formula & symmetry & case & method & remark & result \\
\hline
intermetallic TiVIn & I4mm & - & PBEsol & - & V/N 16.7 Å³/atom \\
V3WAl2C2 (vanadium tungsten aluminum carbide) & P3m1 & (11-20) surface, 7.3 Å thin film & HSE06 & - & calculated Eg 0.00 eV \\
USb2O6 & C2/m & - & HSE06+D3(BJ) & - & calculated largest gap near EF 2.606 eV; calculated ε(lowest unoccupied) − ε(highest occupied) 2.606 eV \\
Sr3Fe2PbO9 (strontium iron lead oxide) & P-3m1 & - & r2SCAN & - & enthalpy of formation -2.12 eV atom⁻¹ \\
TaMn2Ge (tantalum manganese germanide) & P4/mmm & Hf replacing Ta, 1/8 substitution & PBEsol & - & energy of substitution 0.07 eV \\
Ti2CN & P3m1 & vanadium replacing Ti (site 6 of 6), 1/24 substitution & PBEsol & - & D(E) averaged from about 0.4 eV below to about 0.4 eV above EF 0.312 states/eV per atom; spin polarization around the Fermi energy 1.57 %; highest spin moment of any atom 0.809 μ_B \\
intermetallic Hf3Zr2Mn & Cmmm & (100) surface, 9.7 Å thin film & r2SCAN & - & vacuum work function 3.86 eV \\
intermetallic Au2Cu2Sn & I4mm & Cd replacing Au (10-fold site), 1/10 substitution & r2SCAN & - & energy of substitution 0.21 eV \\
intermetallic SrAgBi & F-43m & (110) surface, 5.0 Å thin film & PBEsol & - & E_surf 0.63 J/m² \\
MgVI4 & R-3m & Sc substituting for Mg, 1 in 4 & r2SCAN+D3(BJ) & - & calculated largest gap near EF 1.704 eV; calculated ε(lowest unoccupied) − ε(highest occupied) 0.000 eV \\
Hf3Ti3CoSb2 & P-62m & - & HSE06 & - & enthalpy of formation -0.41 eV atom⁻¹ \\
BaRhIrSn2 & P4/nmm & neutral Sn-on-Rh antisite, 30-atom cell, from the pure elements & rVV10 & doubtful: it includes the strain energy of another functional's geometry & E_form 1.45 eV \\
YMoN3 (yttrium molybdenum nitride) & C2/c & (001) surface, 5.8 Å thin film & r2SCAN & - & VBM depth below vacuum 5.40 eV \\
intermetallic Ti2In5 & P4/mbm & - & HSE03 & - & D(E) averaged from about 0.4 eV below to about 0.4 eV above EF 0.539 states/eV per atom \\
Ba3SrSi6 & Amm2 & - & PBEsol & - & enthalpy of formation -0.46 eV atom⁻¹ \\
Hf2Ta2TeS3Se4 & Cm & - & LDA & - & calculated Eg 0.00 eV \\